Computed values

HSE06 + spin-orbit coupling run on Li₂MgPb intermetallic (Fm3̄m, cubic), electrons finished: Seebeck coefficient (1e+18 cm⁻³ doping, 900 K) = 4 μV K⁻¹, Seebeck coefficient (1e+19 cm⁻³ doping, 900 K) = 4 μV K⁻¹, Seebeck coefficient (1e+20 cm⁻³ doping, 900 K) = 4 μV K⁻¹, Seebeck coefficient (1e+21 cm⁻³ doping, 900 K) = 2 μV K⁻¹
r2SCAN run on lutetium molybdenum oxide (Lu₂MoO₆) (I4̄2m, tetragonal) (remark: signs depend on the cell's orientation) finished: ionic part of the EO coefficient r63 = 1.07 pm/V, ionic part of the EO coefficient r41 = 0.34 pm/V